When tetragonal Ca1 Co1 Pd1 Sb2 in P-4m2, tetragonal is calculated with DFT-PBE, the mean atomic volume is 22 A^3/atom.
We ran PBE+U on AgCrSiO4 in Pnma and found that its mean atomic volume is 12 A^3/atom.
We ran DFT (LDA) on WPCl in P-6m2 (at 1 GPa) and found that its mean atomic volume is 16 A^3/atom.
When cubic Co1 Ti1 in Pm-3m, cubic (ε_biax = -4.5% in the (001) plane) is calculated with DFT-r2SCAN (remark: doubtful), the mean atomic volume is 13 A^3/atom.